HSE06 run on hexagonal La₂O₃, nearest-neighbor V_La–Hf_La pair, charge -3, spin 1/2, about C1 symmetry, nucleus: La with 7 O at 2.32 to 2.76 Å, 6.77 Å from the atom with the most spin (remark: not fully relaxed; probably depends on the cell's size; the isotropic part lacks core polarization) finished: lanthanum-139 principal hyperfine constant closest to zero = 21.1 MHz, intermediate-magnitude principal value of the ¹³⁹La hyperfine tensor = 22.0 MHz, largest-magnitude principal value of the ¹³⁹La hyperfine tensor = 22.4 MHz